DFT results

[r²SCAN] ZrNbN [P4/nmm], (100) surface, 6.6 Å film: calculated band-gap energy = 0.00 eV
[HSEsol] Ga3NPAs [Imm2], (010) surface, 7.4 Å film: calculated band-gap energy = 0.73 eV
[r²SCAN] K2PdNiH6 [P-3m1], (11-20) surface, 8.4 Å film: calculated band-gap energy = 0.00 eV
[r²SCAN] CuAuSn [I4/mmm]: calculated band-gap energy = 0.00 eV
[r²SCAN] AgInSbS₄ [Imma]: calculated band-gap energy = 0.00 eV
[B3PW91] Hg₃Mg₆SeS₅Te₃ [P31m]: calculated band-gap energy = 1.34 eV
[HSE12] NaLiV₂S₄ [P-3m1]: calculated band-gap energy = 0.94 eV
[HSE06+D3(BJ)] NiTa₂Se₆ [C2/m]: calculated band-gap energy = 0.00 eV
[HSE] LaYAgCu [P4mm], (110) surface, 5.0 Å film: calculated band-gap energy = 0.00 eV
[HSE] Ca2SiO4 [C2/c], (001) surface, 8.9 Å film: calculated band-gap energy = 5.44 eV
[HISS] AcScTeO6 [P312], (11-20) surface, 8.0 Å film: calculated band-gap energy = 4.67 eV
[r²SCAN+rVV10] InSnCrF₆ [P3], ultrathin sheet, 1 layer (remark: doubtful): calculated band-gap energy = 3.02 eV
[HSE] Ni₂Sn₃ [R-3c], (0001) surface, 10.9 Å film: calculated band-gap energy = 0.00 eV
[evGW@r²SCAN] Sr₂CaAsPO₈ [R3m]: calculated band-gap energy = 8.39 eV
[MGGAC] Pb₃SeTe₂ [Immm], (001) surface, 6.7 Å film: calculated band-gap energy = 0.00 eV
[r²SCAN] Ti₃InN [C2/m], (100) surface, 17.7 Å film: calculated band-gap energy = 0.00 eV
[r²SCAN] Pt₂CuAl [I4/mmm]: calculated band-gap energy = 0.00 eV
[LAK] D019 trititanium aluminide, (10-10) surface, 9.9 Å film: calculated band-gap energy = 0.00 eV; vs observed: bulk Ti3Al (P63/mmc): band gap 0 eV (metallic, no gap)
[HSE] Ti₂Rh₃Cu, film, in (10-10) orientation,, about 7 Å thick ({211} on the underlying cubic axes), with Au for the outermost Cu: calculated band-gap energy = 0.00 eV
[r²SCAN] Mg2Nb2O7 [C2/m]: calculated band-gap energy = 3.90 eV
[GGA-PBEsol] Cd4HgSeTe4 [Imm2]: calculated band-gap energy = 0.18 eV
[N12-SX] MgCd₂Hf₃N₆ [P31m]: calculated band-gap energy = 3.01 eV
[HSE] Ga₂B₃P₅ [Cm]: calculated band-gap energy = 1.30 eV
[HISS] Ba₂MgAu [R3m], (11-20) surface, 14.2 Å film: calculated band-gap energy = 0.00 eV